Crystal & Space group & Method & Formation energy referenced to the Pmm2 phases of Al$_{4}$AsBi$_{3}$ and In$_{4}$AsBi$_{3}$ [meV atom⁻¹] \\
\hline
Al$_{2}$AsBi$_{3}$In$_{2}$ & Pmm2 & HISS & 9.669 \\